With transition-state theory on rev-vdW-DF2//r2SCAN+rVV10, we obtain for the reaction HexSH → C6H13S* + H* (by S-H scission; HexSH = hexanethiol) on clean W(110) (A = 1.13 nm², P = 10 Pa) (remark: this method missed its lab check on sticking probabilities; an upper limit; no saddle was found) a log10 of the reaction probability per collision (250 °C) of 0.0.

Calculations on LiIrGa2 (#225) with RPBE (remark: not checked against measurements) yield a Fermi surface area summed over both spins of 36.8 Å⁻², a mean Fermi velocity of 8.62 ×10⁵ m/s and a density of states at the Fermi level of 0.414 states/(eV atom).

With r2SCAN meta-GGA, we obtain for P-4m2 Si3Ge doped with 1.5×10²¹ cm⁻³ Al (4.17% of the Si sites) (ordered alloy, periodic array of neutral dopants, site beside 2 Si and 2 Ge, at the undoped r2SCAN lattice, site symmetry mm2) (remark: not checked against measurements; another form is close in energy, and other methods may prefer it) a mean nearest-neighbor distance of Al of 2.432 Å, a shortest nearest-neighbor distance of Al of 2.425 Å, a longest nearest-neighbor distance of Al of 2.439 Å, a displacement of Al from the lattice site of 0.01 Å, a mean nearest-neighbor distance of the replaced atom in the undoped host of 2.379 Å and a mean linear lattice strain if the cell were freed of 0.246 %.

With rev-vdW-DF2, we obtain for the reaction NH3* → NH2* + H* on Ru(0001) precovered with 1.3 (Cp) per nm² (1.59 nm² cell) (remark: this method missed its lab check on clean surfaces' barriers) an activation barrier from the adsorbed reactant of 1.17 eV and a reverse activation barrier from the separately adsorbed products of 1.45 eV.

With r2SCAN-D4//ωB97X-D3(BJ), we obtain for the gas-phase dissociation SeCl(SMe) → SeCl + SMe (remark: not checked against measurements) a bond dissociation energy at 0 K of 2.46 eV.

With rev-vdW-DF2, we obtain for CH3O adsorbed on the Mo(110) surface at an ethylbenzene precoverage of 1.7 nm⁻² (1.75 nm² cell, PhEt: ethylbenzene) (remark: the search may have missed a lower arrangement of the layer) a shortest bond from adsorbate O to surface Mo of 2.13 Å, a C-H bond length within the adsorbate of 1.10 Å and a C-O bond length within the adsorbate of 1.43 Å.

Calculations on the gas-phase dissociative electron attachment e⁻ + InMe2(OSiH3) → InMe2 + SiH3O⁻ with CCSD(T)//ωB97X-D3(BJ) (remark: not checked against measurements) yield a thermochemical threshold energy at 0 K of 1.16 eV.

With harmonic transition-state theory on optB88-vdW//rev-vdW-DF2, we obtain for AlClI2(ads) → AlI2(ads) + Cl(ads) on NiAl(110) with mixed Al/Ni termination (remark: the same calculation in rev-vdW-DF2 missed its lab check on barriers; a pose with a barely broken bond is lower) a log10 of the forward rate constant in s⁻¹ (200 °C) of 8.5, a log10 of the forward rate constant in s⁻¹ (300 °C) of 9.3 and a log10 of the forward rate constant in s⁻¹ (400 °C) of 9.8.

Calculations on a surface Si atom (bonded to H and 2 Si, and to O of the adsorbate; level with the adsorbate-free surface's top heavy atom) beside reacted SOCl2 (split into ClOS (on Si) and Cl (on Si)) on H-terminated Si(100)-(2×1) (one H per dimer atom) (θ = 0.85 nm⁻²) with r2SCAN ΔSCF on r2SCAN+rVV10 geometries (remark: its lab check passed, but had no case like this; other products may be lower) yield a core-level Si 2p3/2 binding energy (from the vacuum level of the adsorbate-free surface, calibrated to one measured line) of 104.96 eV, a core-level Si 2p3/2 binding-energy shift (relative to the substrate's own line) of 1.11 eV, an initial-state part of the Si 2p3/2 shift (relative to the substrate's own line) of 0.56 eV and a final-state (screening) part of the Si 2p3/2 shift (relative to the substrate's own line) of 0.55 eV.

With transition-state theory on ωB97M-V//r2SCAN+rVV10, we obtain for the ligand transfer O* + SiF4 → O-SiF3* + F*, which hands F to a top Mo atom (originally bonded to 6 O) on pristine α-MoO3(010) (1.29 nm² slab cell) (remark: not checked against measurements; a lower path may exist; the slab may be too thin) a log10 of the rate of crossing the barrier in s⁻¹ (from the gas at 1 Torr, per free site, 150 °C) of -12.9, a log10 of the rate of crossing the barrier in s⁻¹ (from the gas at 1 Torr, per free site, 250 °C) of -10.2, a log10 of the rate of crossing the barrier in s⁻¹ (from the gas at 1 Torr, per free site, 350 °C) of -8.4, a log10 of the rate constant of crossing the barrier in s⁻¹ (from the adsorbed state, 150 °C) of -5.3, a log10 of the rate constant of crossing the barrier in s⁻¹ (from the adsorbed state, 250 °C) of -2.1 and a log10 of the rate constant of crossing the barrier in s⁻¹ (from the adsorbed state, 350 °C) of 0.0.

Calculations on a substitutional nitrogen impurity (N_O) in amorphous In-Ga-Zn-O of composition In:Ga:Zn = 1:1:2 (fourfold O site in the pristine host, with Ga at 1.90 Å, Zn at 2.08 and 2.25 Å, and In at 2.09 Å) with HSE06 (relaxed in HSE06) (remark: a learned potential made the glass; not checked against measurements, and a related check on crystals missed; the RPA puts such levels lower in energy; one site in one model) yield a transition level below conduction band (+1/-1) of 1.53 eV.

With scalar-relativistic MP2, we obtain for an isolated pair of neutral Mn atoms (lowest electronic state found, head-on collision, by centre-of-mass energy) (remark: not checked against measurements) a distance of closest approach (at 100 eV) of 0.879 Å, a distance of closest approach (at 300 eV) of 0.691 Å, a distance of closest approach (at 1000 eV) of 0.510 Å and a distance of closest approach (at 3000 eV) of 0.3502 Å.

With r2SCAN+rVV10, we obtain for a free-standing (011) film of 16 cation layers cut from monoclinic (P21/c) Hf0.5Zr0.5O2 (Hf and Zr in alternate planes, bare) (remark: not checked against measurements) a mean cation Bader charge in cation layer 1 (counted from the face with the higher vacuum level) of 2.59 e, a mean cation Bader charge in cation layer 2 (counted from the face with the higher vacuum level) of 2.65 e, a mean cation Bader charge in cation layer 3 (counted from the face with the higher vacuum level) of 2.66 e, a mean cation Bader charge in cation layer 4 (counted from the face with the higher vacuum level) of 2.66 e, a mean cation Bader charge in cation layer 5 (counted from the face with the higher vacuum level) of 2.66 e and a mean cation Bader charge in cation layer 6 (counted from the face with the higher vacuum level) of 2.66 e.

With DLPNO-CCSD(T)/CBS//B3LYP-D4 plus ωB97M-V/SMD solvation, we obtain for the aqueous oxidation of the Si-H bond of SiH(SiH3)2-H (a cluster model of silicon) by H2O2 with H3O⁺ (3 further explicit waters, etchant at 1 mol/L, its parts already together, one-step oxidation) (remark: this method missed its lab check; the change with temperature is unreliable) a log10 of the Eyring rate per bond in s⁻¹ (80 °C, 1 mol/L of preassociated etchant) of -8.0.

With r2SCAN-D4//PBE0-D3(BJ), we obtain for the gas-phase reaction PF4 → PF3 + F a bond dissociation enthalpy at 298 K of 265.1 kJ/mol.

Calculations on HfO2 (polar orthorhombic, Pca2_1) with Zr on 75% of cation sites, dopants filling adjacent cation planes in turn, the planes perpendicular to the orthorhombic c axis of the polar phase (Zr24Hf8O64 cell at zero stress, coherent polarization reversal in which polar layers become spacers and vice versa) with r2SCAN+rVV10 (remark: not checked against measurements) yield an energy of the reversed state relative to the start, with the dopants left in place of 0.0 meV per formula unit and a spontaneous polarization (half the charge switched along c) of 53.7 μC/cm².

With r2SCAN+rVV10, we obtain for the reaction O-H* + SiMe3(NEt2) → O-SiMe3* + HNEt2 (SiMe3(NEt2) = (diethylamino)trimethylsilane) on amorphous SiO2 with 4.1 OH/nm² (in-plane cell area 1.45 nm²) (remark: not checked against measurements; one patch of a glass that a learned potential made; the reference surface relaxed to a lower form; the slab has a lower form) a reaction energy (from the separated reactants to the adsorbed products) of -1.57 eV, a reaction energy (from the separated reactants to the separated products) of -1.03 eV and a desorption energy of the gaseous product of 0.55 eV.

Calculations on the Si_Ni substitutional defect 0.7 Å beneath the Ni-terminated (100) surface of δ-Ni2Si (c > a > b cell setting) with RPBE on rescaled rev-vdW-DF2 geometries (remark: the same calculation in rev-vdW-DF2 missed its lab check on pure metals; the clean slab may be magnetic) yield a substitution energy (Si taken from solid Si, Ni returned to ferromagnetic solid Ni) of 0.32 eV.

Calculations on an isolated pair of neutral Se and Re atoms (lowest electronic state found, head-on collision, by centre-of-mass energy) with scalar-relativistic Hartree-Fock (remark: not checked against measurements; lacks spin-orbit coupling, which matters here) yield a distance of closest approach (at 1 eV) of 1.947 Å, a distance of closest approach (at 3 eV) of 1.848 Å, a distance of closest approach (at 10 eV) of 1.666 Å, a distance of closest approach (at 30 eV) of 1.442 Å, a distance of closest approach (at 100 eV) of 1.166 Å and a distance of closest approach (at 300 eV) of 0.916 Å.

Calculations on the reaction In* + Hacac(g) → In(acac)* + H* (on O) at a top In atom (originally bonded to 5 O) on bare bixbyite In2O3(111) (1.78 nm² cell) with ωB97M-V//r2SCAN+rVV10 (remark: not checked against measurements; a state may be metastable) yield a reaction energy of the ligand's uptake of -2.38 eV.

Calculations on the gas-phase reaction Ti(NEtMe)(OMe)3 → Ti(NEtMe)(OMe)2 + OMe with ωB97M-V//PBE0-D3(BJ) (remark: not checked against measurements; unsure, as CCSD(T) disagrees) yield a bond dissociation enthalpy at 298 K of 378.5 kJ/mol, a Gibbs energy of reaction at 298 K and 1 bar of 331 kJ/mol, a Gibbs energy of reaction at 500 K and 1 bar of 295 kJ/mol and a Gibbs energy of reaction at 700 K and 1 bar of 259 kJ/mol.

Calculations on the reaction Mo(HN(CH3)2)(N(CH3)2)N* → Mo(N(CH3)2)N* + HN(CH3)2* on Mo/N-terminated β-Mo2N(001) with harmonic transition-state theory on RPBE//rev-vdW-DF2 yield a log10 of the forward rate constant in s⁻¹ (200 °C) of 3.7, a log10 of the forward rate constant in s⁻¹ (300 °C) of 5.4, a log10 of the forward rate constant in s⁻¹ (400 °C) of 6.7 and a log10 of the backward rate constant in s⁻¹ (300 °C, per site at unit coverages) of 3.9.

With r2SCAN+rVV10, we obtain for the reaction OH* + BuSH → SBu* + H2O (BuSH = butanethiol) on amorphous Si2N2O slab bearing NH2 (1.7 nm⁻²), OH (3.4 nm⁻²) and NH (3.4 nm⁻²) (in-plane cell area 1.18 nm²) (remark: this method missed its lab check on barriers; its edge-sharing tetrahedra may be unusually reactive; one patch of a glass that a learned potential made; the slab has a lower form) an activation barrier (from the adsorbed state) of 1.52 eV and a transition-state energy (relative to the separated reactants) of 0.79 eV.

Calculations on a C atom (bonded to H and 2 C; C-C 1.39 to 1.40 Å; one of 2 alike) of gaseous benzenethiol (PhSH) (free molecule) with r2SCAN on r2SCAN+rVV10 geometries yield a Bader charge of C (ground state) of 0.03 e and a Bader charge of C (with the core hole, counting its charge) of -1.21 e.

Calculations on gaseous MgMe (name: methylmagnesium) with ωB97M-V//ωB97X-D3(BJ) yield a Mg 3s share of the extra electron's orbital in the relaxed anion of 62 %, a C 2p share of the extra electron's orbital in the relaxed anion of 15 %, a C 2s share of the extra electron's orbital in the relaxed anion of 5 %, a share of the extra electron's orbital in the relaxed anion that lies outside the free atoms' occupied shells of 17 % and a root-mean-square radius of the extra electron's orbital in the relaxed anion of 2.7 Å.

Calculations on La3Al11 (Immm) (r2SCAN structure, axes a < b < c) with DFT (PBEsol) yield a ballistic conductance per area (across the (111) plane) of 0.304 ×10¹⁵ S/m².

Calculations on the gas-phase reaction TaI4 → TaI3 + I with a collision-limit estimate on r2SCAN-D4//PBE0-D3(BJ) with Lindemann falloff (remark: not checked against measurements) yield a log10 of an upper bound on the rate constant in s⁻¹ (300 °C, in 100 Pa of N2) of -11.2.

Calculations on ZrCl4/hydroxylated m-HfO2(-111), OH density 2.3 nm⁻² terminal and 2.3 nm⁻² bridging (adsorbed without dissociation, 0.76/nm²) with RPA+rSE@PBEsol//r2SCAN+rVV10 (remark: not checked against measurements; at best metastable, as a reacted form is lower in r2SCAN+rVV10; a bond of the surface opens) yield an adsorption energy (negative if bound) of -3.14 eV.

With HSE06 hybrid DFT, we obtain for Re on the Ta site in B-Ta2O5 a distance from the Re atom to its nearest neighbour, O (charge +2) of 1.72 Å, a displacement of the Re atom from the lattice site (charge +2) of 0.06 Å, a distance from the Re atom to its nearest neighbour, O (charge +1) of 1.71 Å, a displacement of the Re atom from the lattice site (charge +1) of 0.07 Å, a distance from the Re atom to its nearest neighbour, O (charge 0) of 1.80 Å and a displacement of the Re atom from the lattice site (charge 0) of 0.10 Å.

With HSE06 on r2SCAN geometries, we obtain for a Ga atom (bonded to 4 O; 3.72 Å from the defect) at interstitial H (charge -1; as H on metal; nearest metals Zn at 1.7 Å, Zn at 1.7 Å, In at 2.5 Å, Ga at 3.0 Å and Zn at 3.2 Å) in amorphous mixed oxide of indium, gallium and zinc in the atomic proportions 2:1:1 (remark: such values missed their lab check; a learned potential made the glass; usually not the lowest form at this charge) a quadrupole coupling C_Q of ⁷¹Ga of -13.9 MHz.

With optB88-vdW//rev-vdW-DF2, we obtain for Al(N(CH3)2)3I adsorbed on Al-terminated θ-CuAl2(001) (remark: the same calculation in rev-vdW-DF2 missed its lab check) a formation energy (against Al(s), CH4(g), NH3(g), HI(g) and H2(g)) of -0.08 eV.

With RPBE, we obtain for a Ni vacancy in Al3Ni (#62) (remark: the same calculation in r2SCAN missed its lab check on diffusion in compounds) a migration barrier (along b) of 2.06 eV and an activation energy of diffusion, formation plus migration (along b, stoichiometric crystal at 300 °C) of 3.04 eV.